| formula | system | method | remark | Hf 4f7/2 chemical shift referenced to the substrate's own Hf 4f7/2 line [eV] | initial-state component of the Hf 4f7/2 binding energy shift with respect to the substrate line [eV] | Hf 4f7/2 core-level shift from the substrate line (final-state part only) [eV] |
|---|---|---|---|---|---|---|
| clean surface of HfO₂ in the amorphous phase | surface Hf atom (bonded to 7 O; 2.2 Å below the surface's top heavy atom; one of 2 alike) | r²SCAN ΔSCF on r²SCAN+rVV10 geometries | its lab check passed, but had no case like this; one small patch, and a learned potential made the glass; less sure for a transition metal in a compound | 0.25 | 0.23 | 0.02 |